Simulation summary

[HSE06] hafnium zirconate (HfZrO₄) in #7, Ta_{Hf}-Oᵢ, polar orthorhombic phase, Hf and Zr in alternate (001) planes, charge -2, spin 1/2, about C1 symmetry, nucleus: Ta with 8 O at 2.00 to 2.65 Å, part of the defect and with the most spin (remark: transition-metal guests' couplings missed their lab check; the orbital term is left out, and may be large; the isotropic part lacks core polarization; in a test radical the isotropic part was over 25% off the all-electron value): dipolar hyperfine coupling constant of ¹⁸¹Ta (T in A∥ = a_iso + 2T) = 57.2 MHz